DFT results

4H-silicon carbide, B incorporated on the C sublattice next to the Si vacancy, hk pair with h on the C sublattice and k on the Si sublattice, net magnetic moment 1 μB when the charge is -2 and 0 μB when it is -3 | DD-r²SCAN (remark: the same atoms are lower as another defect; such values missed their lab check) | Franck–Condon shift d<sub>FC</sub> in charge state -2, from the geometry of charge state -3 0.34 eV | Huang–Rhys factor S for relaxation in charge state -2 from the geometry of charge state -3 4.7 | effective mode energy in charge state -2, one-dimensional -2/-3 configuration coordinate 64 meV | Franck–Condon shift d<sub>FC</sub> in charge state -3, from the geometry of charge state -2 0.37 eV | Huang–Rhys factor S for relaxation in charge state -3 from the geometry of charge state -2 4.8 | effective mode energy in charge state -3, one-dimensional -2/-3 configuration coordinate 68 meV
wurtzite ZnO with Ca on 8.33% of the cation sites, (0001) film at +1% biaxial strain, one quasi-random Zn44Ca4O48 cell, uniform polarization reversal through the layered hexagonal structure | r²SCAN+rVV10 | mean anion–cation relative displacement 1.133 angstrom | average effective charge carried by an anion during switching -2.03 e